Calculations on a Ga atom (bonded to 4 O; 2.05 Å from the defect) at an O vacancy (charge 0; the missing O was bonded to 2 Ga and 1 Zn; nearest metals Ga at 2.1 Å, Ga at 2.4 Å, Zn at 2.6 Å, In at 3.6 Å and In at 3.6 Å) in amorphous InGaZnO4 of low density (4.75 g/cm³) with LAK on r2SCAN geometries (remark: such values missed their lab check; a learned potential made the glass) yield a ⁷¹Ga QCC (C_Q) of -16.5 MHz.